{"formula": "monoclinic HfO2", "sg": "P21/c", "case": "Ti on Hf's site next to a vacancy of O, charge -1, spin 1/2, on the O site with 3 Hf at a mean 2.08 Å, about C1 symmetry", "xc": "HSE06", "net spin on all the Hf atoms [electrons]": -0.11, "net spin on all the O atoms [electrons]": 0.06, "net spin on all the Ti atoms [electrons]": 1.06}
{"formula": "HfZrO4", "sg": "Pc", "case": "pair made of a Hf vacancy and an O vacancy, polar orthorhombic phase, alternating Hf/Zr (001) layers, charge state -3, S = 1/2, O site coordinated by 2 Hf and 1 Zr (average distance 2.11 Å), approximately C1 symmetry", "xc": "HSE06", "net spin on all the Hf atoms [electrons]": 0.21, "net spin on all the O atoms [electrons]": 0.34, "net spin on all the Zr atoms [electrons]": 0.44}